Computed values

ordered Ba0.5Sr0.5O [I41/amd, no. 141] | HSEsol | calculated smallest direct band-gap energy Eg,dir 3.60 eV | mass density 5.74 g/cm3 | energy relative to competing phases 28 meV per atom
Cs2CoO3 [Cmcm] | r2SCAN+U | calculated smallest direct band-gap energy Eg,dir 1.79 eV
Hf3Ti2Os3 [P63/mcm, no. 193] | the learned potential PET-MAD, at its own relaxed structure and not DFT's | V0 (MLIP-relaxed structure) 17.25 Å^3/atom | MLFF-predicted E_form after MLFF relaxation -0.539 eV per atom | ML-potential decomposition energy (negative if stable, all structures relaxed with the same potential) 81 meV per atom
calcite-type vanadium borate, transition: Curie | r2SCAN+U fit to orders, Monte Carlo | Curie point from a fit to magnetic orderings 57 K; vs measured: Curie temperature 32.5 K (calcite type)
Na2Mn2S3 [P21/m, no. 11] | DFT (PBE) | net magnetic moment μ 0.0 μB per atom
α-quartz germanium oxide [P3221, no. 154] | r2SCAN+rVV10 | net magnetic moment μ 0.0 μB per atom
AuInTe2 [Ibam, no. 72] | r2SCAN+rVV10 | G 13 GPa | Young's modulus 34 GPa
cuprous bromide (CuBr) [Cmcm, no. 63] | hybrid DFT (HSE06) | calculated energy band gap 1.8 eV; vs measured: CuBr (zincblende, F-43m): band gap 3.1 eV (low-temperature data where available)
Ni4SiB [P-6, no. 174] | DFT (PBEsol) | calculated energy band gap 0.0 eV
V2CrB2 [P4/mbm] | DFT (r2SCAN) | mass density 6.17 g/cm3 | energy relative to competing phases 20 meV per atom | cohesion energy 5.76 eV per atom
sodium aurate (NaAuO2) [Pmma, no. 51] | DFT (r2SCAN) | mass density 7.54 g/cm3 | cohesion energy 3.40 eV per atom
LiBe2H5 [P2, no. 3] | DFT (PBE) | net magnetic moment μ 0.0 μB per atom
molybdenum triiodide (MoI3) [P63/mcm, no. 193] | r2SCAN+rVV10 | calculated smallest direct band-gap energy Eg,dir 1.79 eV
Rh2SiTe2 [P-3m1, no. 164] | the learned potential PET-MAD, at its own relaxed structure and not DFT's | equilibrium volume V0 from a machine-learned potential 20.98 Å^3/atom | ML-potential formation energy E_form -0.483 eV per atom | energy relative to competing phases (MLIP) 133 meV per atom
NaPbTiRuO6 [Cm] | r2SCAN+rVV10 | mass density 6.84 g/cm3 | cohesion energy 5.29 eV per atom
B2 HfIr [Pm-3m, no. 221] | DFT (r2SCAN) | mass density 17.64 g/cm3 | energy relative to competing phases 124 meV per atom | cohesion energy 7.67 eV per atom | DOS at EF 0.84 per eV per atom